DFT results

crystal, case, method, remark, segregation energy from a substitutional site in bulk RuAl (negative if bound) [eV]
Cl substituting for Al at the Σ9 (221)[1-10] symmetric tilt grain boundary in CsCl-type RuAl, "Al-site substitution, d = 2.6 Å from the GB plane, GB area per solute 0.80 nm²", r2SCAN meta-GGA, not checked against measurements, -0.82